Simulation summary

compound; symmetry; system; theory; ionisation energy [eV]
(010) CaLaCuTe3 surface; P2_1/m, #11; d_slab = 4.3 Å; HSE03; 5.55